DFT results

SrZnOTe [P63mc]; DFT-PBEsol; E$_{form}$ -1.65 eV per atom
ZnCdSe$_2$ [Pmc2$_1$]; DFT-r2SCAN; E$_{form}$ -0.79 eV per atom